{"formula": "gas-phase proton-transfer reaction HfI4 + CH3CH2OH → Hf(CH3CH2O)I3 + HI", "xc": "ωB97X-D3(BJ)", "molar reaction entropy Δ_rS at T = 298 K and p = 1 bar [J/(mol K)]": 3.6, "zero-point energy correction to the reaction enthalpy [kJ/mol]": -12.6}
{"formula": "gas-phase proton-transfer reaction GeCl4 + HN(CH3)2 → GeCl3N(CH3)2 + HCl", "xc": "ωB97X-D3(BJ)", "molar reaction entropy Δ_rS at T = 298 K and p = 1 bar [J/(mol K)]": -7.3, "zero-point energy correction to the reaction enthalpy [kJ/mol]": -11.9}